| Crystal | Case | Method | Remark | Zr 3d5/2 binding energy (referenced to the vacuum level of the adsorbate-free surface, calibrated to one measured line) [eV] |
|---|---|---|---|---|
| clean monoclinic ZrO₂(1̄11) slab | surface Zr atom (bonded to 6 O, and to O of the adsorbate; 1.4 Å below the adsorbate-free surface's top heavy atom; one of 3 alike) beside intact adsorbed W(CO)6, surface coverage 0.75 nm⁻² | HSE06 ΔSCF on r2SCAN+rVV10 geometries | its lab check passed, but had no case like this; its calibration, in a metal, may not carry over; less sure, as electrons probably drifted into a level that the hole pulls down; less sure for a transition metal in a compound | 186.80 |